Calculated properties

| Crystal | Space group | Case | Theory | Static permittivity |
|---|---|---|---|---|
| trigonal PtLiCsF₆ | P312, trigonal | - | r2SCAN meta-GGA | 5 |
| tetragonal Li₅PS | P4/mmm, tetragonal | under uniaxial strain of +1.6% in the [001] direction, other dimensions fixed | DFT (PBEsol) | 15 |